Calculated properties

Ta2NbC3 [I4/mmm], +4.5% shear strain between [100] and [001] / PBE / DOS near EF (about ±0.2 eV): 0.286 states/eV per atom / ΔE vs. the undeformed cell: 12.68 meV/atom / τ_shear: 7.998 GPa
Ni2PdFe [R3m], -3% strain applied along the [0001] axis / PBEsol / DOS near EF (about ±0.2 eV): 1.223 states/eV per atom / Fermi-surface average of vF: 2.567 10⁵ m/s / spin polarization near EF: -67.39 % / largest atomic spin magnetic moment: 2.683 Bohr magnetons / ΔE vs. the undeformed cell: 11.30 meV/atom / σ_uniaxial (tensile > 0): -9.905 GPa
WSSe [P-3m1], (0001)-plane biaxial strain: -1% / PBE+D3(BJ) (remark: doubtful: the gap is so narrow that the bands may be inverted) / reciprocal of the direction-averaged inverse hole effective mass: 1.052 mₑ
Ga5InN6 [R3] / r²SCAN (remark: doubtful: it includes the strain energy of another functional's geometry) / formation energy from the elements: -0.50 eV atom⁻¹
PtFe3Na3O8 [R-3m] / PBE (remark: not the ground state; doubtful: the cells may be in different spin or electronic states, so their differences needn't come from the stated change) / cell volume per atom: 11.8 Å3/atom
spinel tritin tetranitride, pressure: 9 GPa / r²SCAN / cell volume per atom: 12.7 Å3/atom
Al4Ni2Ti3 [C222] / SevenNet-l3i5 (machine-learned potential) / formation energy from the elements: -0.29 eV atom⁻¹
Ti3SrBa2O9 [Cmmm], -1.2% strain applied along the [100] axis / rigid-ion Morse (force field) / cell volume per atom: 12.5 Å3/atom